Simulation summary

harmonic phonons in HSE06 (as a correction to r2SCAN's) gives CuAu-ordered Ga₀.₅Al₀.₅N a ZPE (HSE06) of 89.2 meV per atom and an upper limit of the phonon spectrum calculated with HSE06 of 837 cm^-1.